Computed values

r²SCAN predicts that LaAl2Si2 [P-3m1] has a volume of 21.8 Å³ per atom.